DFT results

formula, space group, method, result, experimental value
Pb2ZrTiO6 (PZT 50/50), P4/mmm, r²SCAN, Voigt–Reuss–Hill shear modulus 92.90 GPa; aggregate Young's modulus Y (VRH) 237.9 GPa; total energy with respect to the R3m structure 39.88 meV/atom; νH 0.281; aggregate compressional wave velocity VP 6.120 km s⁻¹, "PbZr0.5Ti0.5O3 (alloy): shear modulus 30 GPa (ceramic, sample possibly porous)"
Ga2AlN3, Cmc21, MACE-MPA-0 (machine-learned potential), V/N 11.4 Å^3/atom, -